Simulation summary

3-atom Ru cluster on TiN(111), with a full layer of O in the places of the next N, and H on one O in three, lowest form found, unreacted with the surface | RPBE (remark: the same calculation in r2SCAN+rVV10 missed its lab check; rests on an intact structure that is metastable against reacting with the surface; an idealized termination) | binding energy per atom against isolated adatoms (positive if bound) 1.67 eV | energy to detach one atom as an isolated adatom 2.97 eV | energy per atom relative to the bulk metal 3.28 eV | binding energy per atom against free atoms (positive if bound) 2.70 eV
atomic I overlayer on the Si-terminated (112) plane of WSi₂ with tetragonal crystal structure, 1.24 nm² cell | rev-vdW-DF2 (remark: the surface itself rearranges) | work function (5.6 per nm²) 5.13 eV | mean Bader charge per adsorbate (5.6 per nm²) -0.40 e | work function (6.4 per nm²) 5.05 eV | mean Bader charge per adsorbate (6.4 per nm²) -0.38 e | work function (7.2 per nm²) 4.84 eV | mean Bader charge per adsorbate (7.2 per nm²) -0.37 e
gaseous Ti(OiPr)3⁺, singlet, cation of: triisopropoxotitanium | ωB97X-D3(BJ) | Hirshfeld charge on the Ti atom 0.91 e | Hirshfeld charge on each isopropoxo ligand 0.03 e
GaAs (F4̄3m), Ga on As's site at the Ga core of the 90° Shockley partial, Burgers vector 1/6⟨112⟩, line along ⟨110⟩, glide plane (111), core structure: glide set, with the double-period reconstruction, one defect per 16.0 Å of line | r²SCAN (remark: this method missed its lab check in Si) | binding energy to the dislocation (positive if they attract, Fermi level 0.21 eV above the valence band) 1.63 eV | binding energy to the dislocation (positive if they attract, Fermi level 0.82 eV above the valence band) 0.54 eV
gas-phase reaction TaI5 + H2 → TaHI4 + HI | PBE0-D3(BJ) (remark: not checked against measurements; the saddle lies below the separated products) | activation enthalpy at 298 K (one step, from separated reactants) 78.7 kJ/mol | activation entropy at 298 K and 1 bar (one step, from separated reactants) -120 J/(mol K)
surface-fluorinated α-Al₂O₃(0001), 15.3 F nm⁻², reaction AlCl* + F* + SiCl4(g) → AlCl2* + SiFCl3(g) at a top Al atom (originally bonded to 3 O and 3 F), 1.37 nm² cell | r2SCAN+rVV10 (remark: not checked against measurements; a state may be metastable) | reaction energy of the ligand's uptake 0.80 eV
interstitial F in amorphous In-Ga-Zn oxide (In:Ga:Zn = 1:1:4), at a site where it rests at charge -1 as a fluoride ion, with F bonded to Zn at 2.24 Å, In at 2.28 Å, In at 2.32 Å, In at 2.59 Å, Fermi level at the conduction band minimum, against ½F2 | HSE06 (remark: a learned potential made the glass; not checked against measurements; one site in one model) | formation energy (charge -1) -3.00 eV
substitutional Sc at a top-layer Si site of the Si-terminated C54-TiSi₂(111) surface, axes a < b < c | RPBE on rescaled rev-vdW-DF2 geometries (remark: the same calculation in rev-vdW-DF2 missed its lab check on pure metals; the clean surface is partly reconstructed) | substitution energy (Sc taken from solid Sc, Si returned to solid Si) 0.19 eV | segregation energy (from the like site 4.4 Å deep, negative if this site is favored) -0.83 eV
a free-standing (011) film of 8 cation layers cut from polar orthorhombic (Pca21) ZrO2, polar axis c, with 3 × (O replaced by 2 F) on each face per 38 Å² cell | r2SCAN+rVV10 (remark: not checked against measurements) | mean bond length in cation layer 1 (counted from the polarization's positive face) 2.073 Å | mean bond length in cation layer 2 (counted from the polarization's positive face) 2.131 Å | mean bond length in cation layer 3 (counted from the polarization's positive face) 2.126 Å | mean bond length in cation layer 4 (counted from the polarization's positive face) 2.131 Å | mean bond length in cation layer 5 (counted from the polarization's positive face) 2.136 Å | mean bond length in cation layer 6 (counted from the polarization's positive face) 2.135 Å
(110) surface of tantalum carrying 3.3 Cl per nm² on the terrace, etch step *TaCl + *Cl → TaCl2(g) (the Ta is an adatom, and takes Cl from the terrace), 1.23 nm² cell | RPBE//r2SCAN+rVV10 (remark: not checked against measurements) | activation barrier 0.27 eV | reverse barrier (from the adsorbed products) 0.56 eV
clean Si(001)-2×1 with +3.0% in-plane biaxial strain, reaction N (adatom) + Si (top layer) → N (top layer) + Si (adatom) (an adatom's exchange into the top layer), 2.51 nm² cell | RPBE//r2SCAN+rVV10 (remark: not checked against measurements; a bare dimer is flat rather than buckled in some state; on this stretched face a flat dimer may be lower) | reaction energy 0.67 eV
Heusler ScCu₂In | PBEsol (remark: not checked against measurements) | Fermi surface area summed over both spins 23.1 Å⁻² | mean Fermi velocity 6.51 ×10⁵ m/s | density of states at the Fermi level 0.392 states/(eV atom)
Al (Fm-3m), Pt on Al's site at the 1/2⟨110⟩ edge dislocation, Burgers vector 1/2⟨110⟩, line along ⟨112⟩, glide plane (111), one defect per 9.8 Å of line | RPBE on PBEsol geometries (remark: the same calculation in r2SCAN missed its lab check) | binding energy to the dislocation (positive if they attract) 0.24 eV
hydroxylated monoclinic HfO2(-111), with 2.3 terminal OH and 2.3 bridging OH per nm², then modified (OH replaced by Cl: 0.8 per nm²), recoil ejection of Cl from the surface, kick along the outward normal to the Cl atom, which has 3 Cl-Hf bonds to the surface and is outermost, 1.31 nm² cell at 0 K | r²SCAN (remark: not checked against measurements) | frozen-atom removal energy (to take neutral Cl far away with every atom frozen) 5.51 eV
InGaZnO4 (P2/m), Os on Ga's site, Ga and Zn ordered in rows, charge +2, spin 1/2, about Cs symmetry, nucleus: In with 6 O at 2.13 to 2.26 Å, 3.68 Å from the atom with the most spin, mean of 2 alike | r2SCAN on HSE06 geometries (remark: the isotropic part lacks core polarization) | isotropic ¹¹⁵In hyperfine coupling a 25.0 MHz | axial ¹¹⁵In hyperfine coupling b (A∥ = a + 2b) 2.93 MHz
an adlayer of OH on Al/Ni-terminated NiAl(110), 0.94 nm² cell | rev-vdW-DF2 (remark: not checked against measurements; the surface itself rearranges; lies above a mixture of thinner and denser layers in rev-vdW-DF2) | mean formation energy per adsorbate (10.7 per nm², against H2O(g) and H2(g)) -0.88 eV
CHCHCH adsorbed on Al-terminated theta-CuAl₂(001) | rev-vdW-DF2 | net Bader charge on the adsorbate -2.25 e | work function change on adsorption (one adsorbate per 1.46 nm²) -0.18 eV | highest harmonic wavenumber of the adsorbate 2969 cm-1
gaseous BH(PH3), name: hydrido(phosphine)boron | ωB97X-D3(BJ) | B-H distance (center to ligand) 1.185 Å | B-P distance 1.805 Å | H-B-P angle 136 degrees
gaseous COS, name: carbonyl sulfide | ωB97M-V//ωB97X-D3(BJ) | change in the cation's energy on relaxing from the neutral's geometry -0.12 eV
H_i defect in amorphous Ga-Zn oxide, cation ratio Ga:Zn = 2:1, charge -1, with H bonded to Ga at 1.55 Å, and 2.37 Å from the nearest O | r²SCAN (remark: a learned potential made the glass; this method's wavenumbers just missed their lab check) | highest harmonic wavenumber of H 2038 cm-1 | Bader charge of H -0.42 e
HfF4(100) with one added HfF4 unit, reaction Hf* + 4 F* + 3 Al(CH3)3(g) → HfF(CH3)3(g) + 3 AlF(CH3)2(g) at the added Hf atom (originally bonded to 6 F), 1.52 nm² cell | RPBE//r2SCAN+rVV10 (remark: r2SCAN+rVV10 missed its lab check on which materials etch) | overall reaction energy per atom removed 0.71 eV
4H-SiC (P63mc), Fe on C's site, 4H polytype, quasi-cubic (k) C site, charge +2, 2 unpaired electrons, Fe relaxed off the site | PBEsol (partly with r2SCAN force constants) + T-matrix (remark: not checked against measurements; the defect's scattering is probably a little low; a weak resonance can come from the cell's size; leaves out scattering by the defect's spin or reorientation; from a small supercell, whose images affect the defect strongly; rough, as it relaxed to another structure than r2SCAN's; that move may be an artifact of one k-point; sensitive to a small gap between the defect's levels) | resonant phonon-scattering frequency 3.5 THz
Pca2₁ HfO₂ with 25% Ti on the cation sites, stress-free, one quasi-random Hf24Ti8O64 cell | LDA (remark: not checked against measurements) | mean optical permittivity 5.83
dissociative electron attachment to gas-phase CoHF yielding H⁻ and CoF | ωB97M-V//ωB97X-D3(BJ) (remark: not checked against measurements; a ground state's spin is unsure; spin-contaminated) | thermochemical threshold energy at 0 K 2.11 eV
copper cluster containing 3 atoms, supported on silver(111), lowest form found, unreacted with the surface | r2SCAN+rVV10 (remark: this method missed its lab check) | binding energy per atom against isolated adatoms (positive if bound) 0.29 eV | energy to detach one atom as an isolated adatom 0.62 eV | energy per atom relative to the bulk metal 1.09 eV | binding energy per atom against free atoms (positive if bound) 3.05 eV
InP (space group F-43m) doped with 6.1×10²⁰ cm⁻³ Cd occupying 3.12% of the In sublattice, periodic array of neutral dopants, at the undoped r2SCAN+rVV10 lattice, no spin-orbit coupling | LAK on r2SCAN geometries (remark: the same calculation in HSE06 missed its lab check) | rise of the absorption edge 0.280 eV | optical effective mass of the holes 0.560 m_e | unscreened plasma energy 1.23 eV
individual Au atom on a free-standing 1H-MoS₂ monolayer in which O occupies one S site of the upper S plane | RPBE on r2SCAN+rVV10 geometries (remark: the same calculation in r2SCAN+rVV10 missed its lab check) | binding energy (at its deepest site, against the free atom, positive if bound) 0.32 eV | energy relative to the free atom (at the transition state for passing through) 6.26 eV | energy relative to an adatom on the pristine sheet (at its deepest site) 0.01 eV | energy relative to an adatom on the pristine sheet (at the transition state for passing through) 6.59 eV
TiO₂ in the rutile structure with Sc on 2 of the Ti sites and 1 O site left vacant in 12 formula units, lowest arrangement found, stress-free, space group Pm, the ideal rutile cell's axes a ≤ b | LDA (remark: not checked against measurements; the rutile cell can't hold a distortion that may lower it; undoped rutile TiO2 comes out much too soft; includes local shifts around the defects) | mean polar displacement of Ti along a 0.029 Å | mean polar displacement of Ti along b 0.029 Å | mean polar displacement of Ti along c 0.006 Å
clean (0001) facet of Ru, reaction HfCl4 → HfCl3* + Cl* at a full inhibitor layer of ethanethiol (bound by EtSH → C2H5S* + ½ H2; 6.3 per nm²), 1.57 nm² cell, gas at 10 Pa | transition-state theory on r2SCAN+rVV10 (remark: not checked against measurements; a higher saddle may lie on the way; from a constrained structure, not a true saddle; the inhibitors move aside, over an unknown barrier; with estimated vibrations) | log10 of the prefactor of the reaction from the adsorbed state in s⁻¹ (250 °C) 12.0 | log10 of the rate constant of the reaction from the adsorbed state in s⁻¹ (250 °C) -16.9
interstitial C near the interface of SiO2 on 4H-SiC(11-20), 0.9 Å into the amorphous SiO2 from interface 1, bonded to 1 C + 2 Si at charge +2, bonded to 1 C + 2 Si at charge -2, Fermi level at the VBM of 4H-SiC, against graphite | r²SCAN (remark: one site in one model; its depth differs with its charge; not checked against measurements) | formation energy (charge +2) 3.83 eV
SiH₃OC(CH₃)(CHC(CH₃)(O))* → acac* + SiH₃* on Ir(111), acac: acetylacetonate | optB88-vdW//rev-vdW-DF2 (remark: not checked against measurements; a lower, chelated state may have been missed) | reaction energy (each species adsorbed separately) -0.45 eV
wurtzite ZnO, Zn vacancy defect complexed with a substitutional Mg impurity at the Zn site, charge -1, spin 1/2, about Cs symmetry, nucleus: Zn with 4 O at 1.93 to 2.00 Å, 2.0 Å from the atom with the most spin, mean of 2 alike | r2SCAN on HSE06 geometries | quadrupole coupling eQVzz/h of ⁶⁷Zn 13.9 MHz | net spin on the atom (in its Voronoi cell) 0.009 electrons